Calculated properties

- α-trisilicon tetranitride (P31c), neutral Si vacancy (site 2 of 2), 28-atom cell, N-rich: PET-OMat-S+D3(BJ) (machine-learned potential) defect formation energy 8.78 eV
- rutile-type iridium(IV) oxide, substitutional Br on the O site, 1 in 16: PBE lattice constant a 4.636 Å, lattice constant c 3.224 Å, mean distance from the doped site to its 3 nearest neighbours 2.306 Å, change in volume per atom 5.317 %